Simulation summary

We ran r²SCAN on Tl3LaO6 (No. 11) and found that its EFG tensor eigenvalue V_zz for La is 6.03 ×10²¹ V/m², its asymmetry parameter of the electric field gradient at La is 0.30, its absolute value of eQV_zz/h at the lanthanum nucleus is 30.1 MHz and its highest nuclear quadrupole resonance frequency of lanthanum is 6.38 MHz.
We ran r²SCAN on MgAlF5 (Immm) and found that its Pugh's ductility index (B/G) is 2.13, its v_l is 7.62 km s⁻¹, its S-wave velocity V_S is 4.10 km s⁻¹, its v_m is 4.57 km s⁻¹, its Debye characteristic temperature is 607 K and its κ_L,min is 1.7 W m-1 K-1.
When RhInSb (No. 216) is calculated with r²SCAN, the real permittivity ε′ at 633 nm is 3.3 and the Im(ε) at 633 nm is 17.
When Ti3Rh4Au (R-3m) is calculated with r²SCAN, the heat of formation is -0.8 eV atom⁻¹.
We ran r²SCAN+rVV10 on RbLiZnCl4 (P21/m) and found that its absolute value of eQV_zz/h at the lithium nucleus is 0.019 MHz, its highest nuclear quadrupole resonance frequency of lithium is 0.011 MHz, its EFG tensor eigenvalue V_zz for Zn is 3.17 ×10²¹ V/m², its asymmetry parameter of the electric field gradient at Zn is 0.51, its absolute value of eQV_zz/h at the zinc nucleus is 9.37 MHz and its highest nuclear quadrupole resonance frequency of zinc is 2.68 MHz.
We ran r²SCAN+rVV10 on PtSn5Se4 (I4/mmm) and found that its real permittivity ε′ at 633 nm is -1.9 and its Im(ε) at 633 nm is 32.
When EuAlSn (No. 194) is calculated with r²SCAN, the DOS at E_F is 0.20 per eV per atom.
We ran r²SCAN+U+rVV10 on népouite (nickel silicate hydroxide) (No. 157) and found that its m_e* (DOS) is 0.30 m_e, its N_C (300 K) is 4.2e+18 cm⁻³, its energy separation to the next conduction band of the same spin is 0.90 eV, its energy offset to the CBM of the other spin channel is 0.09 eV, its effective mass of a hole (m*_h) is 2.9 m_e and its hole density-of-states effective mass is 4.8 m_e.